Simulation summary

1. Rb2Na2ThS4 (C2/m): DFT-HSE06 calculated bandgap 3.6 eV
2. FeAsP (P2_1/c): DFT-HSE06 calculated bandgap 1.4 eV
3. TlSnBrF2 (P2_1/m): DFT-HSE06 calculated bandgap 3.4 eV
4. YbPdSn (Pnma): DFT-r2SCAN calculated bandgap 0.0 eV
5. pyrochlore Pu2Zr2O7: DFT-HSE06 calculated bandgap 2.5 eV
6. Li2Ge3Br8 (C2/m): DFT-HSE06 calculated bandgap 3.3 eV
7. Sr4SnO6 (R-3c): GW (G₀W₀@r²SCAN) calculated bandgap 5.3 eV
8. LiAg3O2 (Ibam): DFT-HSE06 calculated bandgap 1.8 eV